| Compound | Space group | Theory | Result |
|---|---|---|---|
| HfSn3S4Se4 | P3m1 | r2SCAN+D3(BJ) | volume per atom 25 Å3/atom |
| Be2Zn3Se4Te | R3m | HSE06 | calculated E_gap 2.5 eV |
| BaMg2AgGa | I4mm | HSE06 | calculated E_gap 0.0 eV |
| Zr2MoAu | P4/mmm | PBEsol | bulk modulus K 155 GPa |